First-principles data

tetragonal (P42/nmc) Hf0.5Zr0.5O2 with La on 6.25% of the cation sites and P on 6.25% of the cation sites, stress-free, one quasi-random Hf14Zr14La2P2O64 cell / r²SCAN+rVV10 (remark: the tetragonal cell is distorted, and is tetragonal only on average; the cell is held, and may deform if free) / effective polar phonon frequency: 203 cm-1
P42/nmc tetragonal ZrO2 containing 12.5% gallium and 12.5% niobium on the metal sites, fully relaxed Zr24Ga4Nb4O64 supercell, one special quasi-random structure / r²SCAN+rVV10 (remark: the tetragonal cell is distorted, and is tetragonal only on average; the cell is held, and may deform if free) / effective polar phonon frequency: 195 cm-1
tetragonal polymorph of Hf0.5Zr0.5O2 (P42/nmc) with silicon replacing 9.38% of the host cations, fully relaxed Zr15Hf14Si3O64 supercell, one special quasi-random structure / r²SCAN+rVV10 (remark: the tetragonal cell is distorted, and is tetragonal only on average; the cell is held, and may deform if free) / effective polar phonon frequency: 210 cm-1
tetragonal P42/nmc ZrO2 with Bi substituting 18.8% of the cation sites and charge-compensating vacancies on 4.69% of the O sites, fully relaxed Zr26Bi6O61 supercell, one special quasi-random structure / r²SCAN+rVV10 (remark: the cell is held, and may deform if free) / effective polar phonon frequency: 222 cm-1
tetragonal P42/nmc HfO2 co-doped with Al on 12.5% of cation sites and F on 6.25% of anion sites, fully relaxed Hf28Al4O60F4 supercell, one special quasi-random structure / r²SCAN+rVV10 (remark: the tetragonal cell is distorted, and is tetragonal only on average; the cell is held, and may deform if free) / effective polar phonon frequency: 226 cm-1
tetragonal P42/nmc HfO2 with Pr substituting 6.25% of the cation sites and charge-compensating vacancies on 1.56% of the O sites, fully relaxed Hf30Pr2O63 supercell, one special quasi-random structure / r²SCAN+rVV10 (remark: the tetragonal cell is distorted, and is tetragonal only on average; the cell is held, and may deform if free) / effective polar phonon frequency: 201 cm-1
tetragonal (P42/nmc) Hf0.5Zr0.5O2 with Co on 3.12% of the cation sites and compensating vacancies on 1.56% of the O sites, stress-free, one quasi-random Zr16Hf15CoO63 cell / r²SCAN+rVV10 (remark: the cell is held, and may deform if free) / effective polar phonon frequency: 174 cm-1
tetragonal polymorph of HfO2 (P42/nmc) with germanium replacing 25% of the host cations, fully relaxed Hf24Ge8O64 supercell, one special quasi-random structure / r²SCAN+rVV10 (remark: the tetragonal cell is distorted, and is tetragonal only on average; the cell is held, and may deform if free) / effective polar phonon frequency: 254 cm-1
P42/nmc tetragonal ZrO2 containing 6.25% gallium and 6.25% niobium on the metal sites, fully relaxed Zr28Ga2Nb2O64 supercell, one special quasi-random structure / r²SCAN+rVV10 (remark: the cell is held, and may deform if free) / effective polar phonon frequency: 193 cm-1
Mg-doped t-Hf0.5Zr0.5O2 (P42/nmc) with 3.12% cation substitution, 1.56% charge-compensating and 3.12% uncompensated O vacancies per O site, fully relaxed Zr16Hf15MgO61 supercell, one special quasi-random structure / r²SCAN+rVV10 (remark: the tetragonal cell is distorted, and is tetragonal only on average; the cell is held, and may deform if free) / effective polar phonon frequency: 245 cm-1
tetragonal polymorph of Hf0.5Zr0.5O2 (P42/nmc) with silicon replacing 18.8% of the host cations, fully relaxed Hf13Zr13Si6O64 supercell, one special quasi-random structure / r²SCAN+rVV10 (remark: the tetragonal cell is distorted, and is tetragonal only on average; the cell is held, and may deform if free) / effective polar phonon frequency: 291 cm-1
tetragonal (P42/nmc) HfO2 with Ga on 12.5% of the cation sites and Ta on 12.5% of the cation sites, stress-free, one quasi-random Hf24Ga4Ta4O64 cell / r²SCAN+rVV10 (remark: the tetragonal cell is distorted, and is tetragonal only on average; the cell is held, and may deform if free) / effective polar phonon frequency: 145 cm-1
tetragonal P42/nmc ZrO2 with Ca substituting 6.25% of the cation sites and charge-compensating vacancies on 3.12% of the O sites, fully relaxed Zr30Ca2O62 supercell, one special quasi-random structure / r²SCAN+rVV10 (remark: the cell is held, and may deform if free) / effective polar phonon frequency: 218 cm-1
tetragonal polymorph of ZrO2 (P42/nmc) with titanium replacing 9.38% of the host cations, fully relaxed Zr29Ti3O64 supercell, one special quasi-random structure / r²SCAN+rVV10 (remark: the cell is held, and may deform if free) / effective polar phonon frequency: 210 cm-1